DFT results

With DFT (r2SCAN), we obtain for SrCa5O6 (strontium calcium oxide) (C2/m) a Sr a-axis RMS displacement at 298 K of 0.069 Å, an rms displacement u_rms of Sr along [010] at T = 298 K of 0.069 Å, a 298 K rms displacement ⟨u_c²⟩^(1/2) of strontium atoms of 0.069 Å, a Ca a-axis RMS displacement at 298 K of 0.073 Å, an rms displacement u_rms of Ca along [010] at T = 298 K of 0.073 Å and a 298 K rms displacement ⟨u_c²⟩^(1/2) of calcium atoms of 0.072 Å.
Calculations on holes in Mg4ZrN4 (P-1) with r²SCAN + spin-orbit coupling yield a thermopower at 300 K for a doping level of 1e+18 cm⁻³ of 672 μV/K, a thermopower at 300 K for a doping level of 1e+19 cm⁻³ of 474 μV/K, a thermopower at 300 K for a doping level of 1e+20 cm⁻³ of 280 μV/K and a thermopower at 300 K for a doping level of 1e+21 cm⁻³ of 111 μV/K.